DFT results

With MACE-MPA-0 (machine-learned potential), we obtain for Ga3PAs2 (space group P3m1) (-2% uniaxial strain along [1-100]) a mean atomic volume of 22.5 Å3/atom.

Calculations on W2SeTe3 (space group P-3m1) (at 1 GPa) with r2SCAN+D3(BJ) yield a mean atomic volume of 23.6 Å3/atom.